First-principles data

* the aqueous reaction HOCl + Si(SiH3)4 → HCl + Si(SiH3)3(OSiH3), undissociated molecules at 1 mol/L in pure water, no explicit solvent: ωB97M-V/C-PCM//B3LYP-D4 (remark: checked against only a few measurements) G(products) − G(reactants) at 25 °C -384.9 kJ/mol
* F_O defect in a-In-Ga-Zn-O with a cation ratio of In:Ga:Zn = 3:1:1, at an O site originally bonded to In at 2.06 Å, In at 2.06 Å, In at 2.17 Å, Fermi level at the conduction band minimum, against ½F2 and ½O2: DD-PBE0 (remark: a learned potential made the glass; not checked against measurements; one site in one model; it settled at another place or with other bonds; includes a lasting rearrangement of the glass) defect formation energy E^f[X^q] for q = +1 -1.40 eV
* single antimony atom in place of Ni in the top plane of the ferromagnetic Ni (111) surface: RPBE on rescaled rev-vdW-DF2 geometries (remark: the same calculation in rev-vdW-DF2 missed its lab check on pure metals) substitution energy of Sb for Ni (Sb referenced to gas-phase SbH3 minus 3/2 H2, Ni to ferromagnetic bulk Ni) -2.60 eV, segregation energy ΔE_seg referenced to a like site 4.0 Å beneath the surface (negative values favour this site) -1.62 eV
* amorphous 3:2:1 indium-gallium-zinc oxide, O atom (neighbours Ga at 1.88 Å (which has 4 O), Ga at 2.01 Å (5 O), In at 2.13 Å (5 O), In at 2.48 Å (5 O); 3.34 Å from the defect) at an O vacancy holding one H (charge +1; as H on metal; the missing O was bonded to 1 In, 1 Ga and 2 Zn; nearest metals In at 2.0 Å, Zn at 2.1 Å, Zn at 2.3 Å, Ga at 2.5 Å and In at 3.6 Å): r²SCAN (remark: such values missed their lab check; a learned potential made the glass; includes a lasting rearrangement of the glass) ¹⁷O C_Q 3.01 MHz, EFG asymmetry parameter η 0.76